First-principles data

formula  symmetry  system  theory  result
Hf2SiGeO8  P2/c  2 + 2 superlattice  r2SCAN  hole mass (harmonic mean over directions) 2.377 m_e
CuAgSc2S4  I-4  1 + 1 superlattice  HSE06  calculated band gap 2.5 eV